Computed values

tetragonal dichromium boride; PBEsol+DMFT; maximum long-time d-shell magnetic moment in the paramagnetic phase: 0.224 Bohr magnetons; largest unscreened (instantaneous) d-shell local moment: 1.938 Bohr magnetons
RbLi2YCl6 (No. 148), neutral Y interstitial, 40-site supercell; DFT (PBEsol); net magnetic moment of the simulation cell (spin only): 1 Bohr magnetons; maximum local spin moment: 0.203 Bohr magnetons